MoNb3ZrHfN6 (No. 38); TM; density of states within about 0.4 eV of the Fermi level 0.347 states/eV per atom
WMo2Pt (Amm2), Ta substituting for Mo (site 2 of 3), 1 in 16; N12; density of states within about 0.4 eV of the Fermi level 0.861 states/eV per atom
ordered In0.4Al0.6Sb (No. 119); GGA-PBEsol; transverse speed of sound in a polycrystal 2.277 km/s; elastic Debye temperature 239.9 K
In5Ti2 (No. 127), vanadium-on-Ti substitution, 1 in 8; PET-OMat-S (machine-learned potential); substitution energy 0.90 eV
RbEuS2 (R-3m), P substituting for S, 1 in 14; MACE-MPA-0 (machine-learned potential); substitution energy 2.59 eV
TaZr3Ca4N8 (No. 166); HSE; density of states within about 0.4 eV of the Fermi level 0.115 states/eV per atom
Ni2PtMo (No. 62), neutral point defect V_Ni (site 1 of 2), 32-atom cell; HSEsol; density of states within about 0.4 eV of the Fermi level 0.532 states/eV per atom
Pd3S8 (No. 148), neutral point defect H_i, 33-atom cell; r²SCAN; largest shift of a host atom 0.140 Å
Ga2In2STe3(11-20) (No. 160), 4.1 Å film; r²SCAN; electron affinity 4.55 eV
zircon-type VLaO4, point defect K_V, 1 in 6; GGA-PBEsol; net spin moment of the cell 4 μB; largest spin moment on one atom 0.755 μB
GeSi6C(11-20) (No. 160), 9.2 Å film; r²SCAN; surface energy 1.35 J/m²
Mg2Pt3Si (R-3m), neutral Mg-on-Si antisite, 24-atom cell; HSE; density of states within about 0.4 eV of the Fermi level 0.187 states/eV per atom
SnTi3Sc2Na2O12 (No. 146); MACE-MPA-0 (machine-learned potential); elastic Debye temperature 557.3 K
Ca3Mg7In4 (P-1), neutral H interstitial, 28-atom cell, from the pure elements; GGA-PBEsol; defect formation energy 0.04 eV
YVO4 (I41/amd), Lu substituting for V, 1 in 6; BEEF-vdW; net spin moment of the cell 2 μB; largest spin moment on one atom 0.416 μB
Al4CuPt3Ca2 (No. 115), neutral point defect Ca_Pt (4-fold site), 30-atom cell; r2SCAN+SOC; density of states within about 0.4 eV of the Fermi level 0.459 states/eV per atom